Calculations on In_i diffusion in SrIn3 [P63/mmc] (path: the easiest that leads in all three directions) with r²SCAN on a learned potential's paths yield a migration barrier in all three directions of 0.11 eV.
Calculations on Si migration by the interstitial mechanism in FeB-type TiSi [Pnma] (path: the easiest that leads in all three directions) with r²SCAN on a learned potential's paths yield a migration barrier in all three directions of 1.61 eV.
Calculations on migration of the Mg vacancy in clinoenstatite (magnesium metasilicate) [P21/c] (ion charge: 2, path: the easiest that leads in all three directions) with r²SCAN on a learned potential's paths yield a migration barrier in all three directions of 3.36 eV.
With r²SCAN on a learned potential's paths, we obtain for Sc migration by the interstitial mechanism in Sc5Ge2Te2 [Cmce] (path: the easiest that leads in all three directions) a migration barrier in all three directions of 1.36 eV.
Calculations on migration of the O vacancy in α-SrCr2O4 (ion charge: -2, path: the easiest that leads in all three directions) with r²SCAN+U on a learned potential's paths yield a migration barrier in all three directions of 2.88 eV.
Calculations on Co migration by the interstitial mechanism in ZrCoP [Pnma] (path: the easiest that leads in all three directions) with r²SCAN on a learned potential's paths yield a migration barrier in all three directions of 1.70 eV.
Calculations on Ni_i diffusion in Zr2Ni12P7 [P-6] (path: the easiest that leads in all three directions) with r²SCAN on a learned potential's paths yield a migration barrier in all three directions of 3.05 eV.
With r²SCAN on a learned potential's paths, we obtain for Cu_i diffusion in copper germanium sulfide [Imm2] (path: the easiest that leads in all three directions) a migration barrier in all three directions of 0.32 eV.
With r²SCAN on a learned potential's paths, we obtain for migration of the Sc vacancy in Sc2RuAu [P4/mmm] (path: the easiest that leads in all three directions) a migration barrier in all three directions of 1.13 eV.
With r²SCAN on a learned potential's paths, we obtain for migration of the Ge vacancy in BaGe3 [P63/mmc] (path: the easiest that leads in all three directions) a migration barrier in all three directions of 1.52 eV.
With r²SCAN on a learned potential's paths, we obtain for Ir_i diffusion in TmIrSn [P-62m] (path: the easiest that leads in all three directions) a migration barrier in all three directions of 1.29 eV.
Calculations on migration of the Ca vacancy in CaGaGe [P63/mmc] (path: the easiest that leads in all three directions) with r²SCAN on a learned potential's paths yield a migration barrier in all three directions of 3.85 eV.
Calculations on Mg migration by the interstitial mechanism in Mg2Si [Pnma] (path: the easiest that leads in all three directions) with r²SCAN on a learned potential's paths yield a migration barrier in all three directions of 0.78 eV.
With r²SCAN+U on a learned potential's paths, we obtain for migration of the Lu vacancy in LuMoO4 [C2/c] (ion charge: 3, path: the easiest that leads in all three directions) a migration barrier in all three directions of 4.26 eV.
Calculations on S_i diffusion in shandite-type Rh3Sn2S2 (path: the easiest that leads in all three directions) with r²SCAN on a learned potential's paths yield a migration barrier in all three directions of 0.92 eV.
Calculations on migration of the Ru vacancy in WRu7 [P-6m2] (path: the easiest that leads in all three directions) with r²SCAN on a learned potential's paths yield a migration barrier in all three directions of 2.19 eV.
With r²SCAN on a learned potential's paths, we obtain for migration of the O vacancy in distrontium cuprate [Immm] (ion charge: -2, path: the easiest that leads in all three directions) a migration barrier in all three directions of 3.08 eV.
Calculations on migration of the S vacancy in InSbS3 [Pnma] (ion charge: -2, path: the easiest that leads in all three directions) with r²SCAN+rVV10 on a learned potential's paths yield a migration barrier in all three directions of 1.08 eV.
With r²SCAN on a learned potential's paths, we obtain for migration of the Gd vacancy in Gd2WO6 [P212121] (ion charge: 3, path: the easiest that leads in all three directions) a migration barrier in all three directions of 2.66 eV.
Calculations on migration of the La vacancy in La3RhPd2Sn3 [P-62m] (path: the easiest that leads in all three directions) with r²SCAN on a learned potential's paths yield a migration barrier in all three directions of 2.92 eV.
With r²SCAN+rVV10 on a learned potential's paths, we obtain for Ge migration by the vacancy mechanism in alpha-GeTe [R3m] (charge: 2, path: the easiest that leads in all three directions) a migration barrier in all three directions of 1.52 eV.
Calculations on Ba_i diffusion in BaRu2O6 [P-31m] (ion charge: 2, path: the easiest that leads in all three directions) with r²SCAN on a learned potential's paths yield a migration barrier in all three directions of 3.53 eV.
With r²SCAN on a learned potential's paths, we obtain for migration of the La vacancy in H-type lanthanum disilicate [P-1] (ion charge: 3, path: the easiest that leads in all three directions) a migration barrier in all three directions of 3.52 eV.
Calculations on migration of the Cu vacancy in Cu2(PO4)F [C2/c] (ion charge: 2, path: the easiest that leads in all three directions) with r²SCAN on a learned potential's paths yield a migration barrier in all three directions of 0.99 eV.